LuBi$_2$O$_4$Cl in P4/mmm, Bi$_\text{i}^{0}$ center, 32-atom cell | PBE | maximum change in position of a host atom 2.474 angstrom
demicheleite-(Cl) (bismuth sulfide chloride), Bi$_\text{i}^{0}$ center, 24-atom cell | PBE+D3(BJ) | maximum change in position of a host atom 1.377 angstrom
ordered Si$_{0.5}$Ge$_{0.5}$ in Pm, O$_\text{i}^{0}$ center, 32-atom cell | PBE | maximum change in position of a host atom 0.537 angstrom
ordered Ge$_{0.3}$Si$_{0.7}$ in P1, H$_\text{i}^{0}$ center, 30-atom cell | PBE | maximum change in position of a host atom 0.521 angstrom